Q: What does r2SCAN give for an O atom (bonded to 1 In, 1 Ga and 1 Zn; 3.05 Å from the defect) at an O vacancy (charge 0; the missing O was bonded to 2 In and 2 Zn; nearest metals Zn at 1.5 Å, Zn at 1.9 Å, In at 1.9 Å, In at 2.4 Å and Ga at 3.5 Å) in a-InGaZnO4 model prepared by cooling at 270 K/ps (remark: not checked against measurements; a learned potential made the glass; with the core hole its sign may differ)?
A: The ΔEB(O 1s, initial state) with respect to the pristine-film O average is -0.21 eV and the initial-state oxygen 1s core-electron binding energy minus that of the same atom without the defect is -0.04 eV.